Computed values

PBE gives the (111) surface plane of cubic titanium hydride (slab thickness = 7.7 Å) a surface energy γ of 1.30 J/m2.
PBE+D3(BJ) gives a Ge_In center (site 1 of 4) in trigonal ordered InSe0.75S0.25 (#156) (substitution level 1/16) a ΔE_sub of 1.28 eV.